DFT results

compound, symmetry, theory, elastic stiffness constant C44 [GPa], elastic stiffness constant C55 [GPa], elastic stiffness constant C66 [GPa]
YGeSb, Cmcm, r2SCAN meta-GGA, 47.6, 64.7, 39.7